First-principles data

Cs2MnS2 [Ibam], +1.5% [001] uniaxial strain by PBEsol → maximum first-shell Cs–neighbour separation r_max 4.012 Å, mean ε_trans -0.386 %
Cs2LiVS4 [Fddd] by PBEsol → maximum first-shell Cs–neighbour separation r_max 3.821 Å
CsPbSnI5 [Fmmm], +0.5% uniaxial strain along [010] by PBE → maximum first-shell Cs–neighbour separation r_max 4.245 Å, mean ε_trans -0.106 %
Cs2CdZnO3 [Pc], biaxial ε∥ = +2%, (100) plane by PBEsol → maximum first-shell Cs–neighbour separation r_max 3.131 Å, ε⊥ (normal to the (100) plane) -1.746 %
Cs2Au2Br5Cl [Fmm2], biaxial ε∥ = -1.5%, (001) plane by PBE → maximum first-shell Cs–neighbour separation r_max 4.072 Å, ε⊥ (normal to the (001) plane) 0.893 %
CsCu2Cl3 [Cmcm], biaxial ε∥ = +3%, (001) plane by r²SCAN → maximum first-shell Cs–neighbour separation r_max 3.614 Å, ε⊥ (normal to the (001) plane) -2.275 %
CsLaZr2O6 [Amm2] by PBE → maximum first-shell Cs–neighbour separation r_max 3.700 Å